First-principles data

uncovered (0001) face of ruthenium, intact adsorbed N2O, at a coverage of 0.99/nm² by r²SCAN on r²SCAN+rVV10 geometries (remark: at best metastable, as a reacted form is lower) => work function (WF) of the surface with the adsorbed species 5.42 eV
clean NiAl(110) slab, reacted CF3 (split into CF2 (on Ni) and F (on Al)), at a coverage of 1.08/nm² by r²SCAN on r²SCAN+rVV10 geometries (remark: other products may be lower) => work function (WF) of the surface with the adsorbed species 5.11 eV
bare Cu(111), reacted GeI4 (split into GeI (on Cu) and 3 × I (on Cu)), coverage 1.14 per nm² by r²SCAN on r²SCAN+rVV10 geometries (remark: other products may be lower) => work function (WF) of the surface with the adsorbed species 4.64 eV
uncovered (110) face of molybdenum, reacted AlHMe2 (split into CH3Al (on Mo), H (on Mo) and CH3 (on Mo)), at a coverage of 0.89/nm² by r²SCAN on r²SCAN+rVV10 geometries (remark: other products may be lower) => work function (WF) of the surface with the adsorbed species 4.38 eV